- CaMgPt6O8 (Pm-3), +3% biaxial strain in the (110) plane, other dimensions held: GGA-PBE E_strain 24.44 meV/atom, average in-plane stress (tensile positive) 10.19 GPa